Computed values

Crystal, System, Theory, Remark, Initial-state contribution to the O 1s binding energy shift from the average over O atoms in the defect-free film [eV], "O 1s binding energy shift without final-state effects, relative to the same atom in the absence of the defect [eV]"
InGaZnO4 in the amorphous state, "O atom (bonded to 2 Ga and 1 Zn; 3.05 Å from the defect) at an O vacancy (charge 0; the missing O was bonded to 2 In and 2 Zn; nearest metals In at 1.7 Å, Zn at 1.8 Å, In at 2.4 Å, Ga at 3.0 Å and Zn at 3.5 Å)", r2SCAN meta-GGA, not checked against measurements; a learned potential made the glass; includes a lasting rearrangement of the glass; with the core hole its sign may differ, 0.46, -0.23